compound; space group; case; theory; remark; substitutional energy [eV]
Ta4MoSSe9; Cm; Bi substituting for Se (site 9 of 9), 1 in 27; r2SCAN; doubtful: it includes the strain energy of another functional's geometry; 2.2
Pt8Ga; I4/mmm; Ir substituting for Pt (next to 2 Ga and 10 Pt), 1 in 24; SevenNet-l3i5 (machine-learned potential); -; 0.4
zinc silicate; I-42d; C on the O site, 1 in every 16 substituted; LDA; doubtful: it includes the strain energy of another functional's geometry; 8.1
potassium plumbate; Cmc21; Sc on the Pb site, 1 in every 6 substituted; PET-OMat-S+D3(BJ) (machine-learned potential); -; -4.7
MnFeCo2Ni4; P4/mmm; Ir on the Co site (next to 4 Mn and 8 Ni), 1 in every 8 substituted; PBEsol; -; -0.2
magnesium selenate; I-4; Nb on the Se site, 1 in every 8 substituted; HSE06; -; -3.7
alpha-chromium; -; substitutional Sb, 1 in every 32 substituted; PET-OMat-S (machine-learned potential); -; 1.5
Ir3Si; I4/mcm; In on the Ir site (13-fold site), 1 in every 24 substituted; HSE06; doubtful: it includes the strain energy of another functional's geometry; 1.4
Bi4As2S3; P-3m1; Te substituting for S (3-fold site), 1 in 12; PET-OMat-S+D3(BJ) (machine-learned potential); -; 0.3
Pt2AgCuAl4; Pmm2; Cd on the Al site (site 4 of 4), 1 in every 16 substituted; PBEsol; -; 0.6
neptunium disilicide; C2/c; Ca on the Np site, 1 in every 8 substituted; PBEsol; -; -0.2
ordered Ta2.5Nb1.5CN; P3m1; vanadium on the Nb site (site 1 of 3), 1 in every 12 substituted; HSE06; doubtful: it includes the strain energy of another functional's geometry; 0.4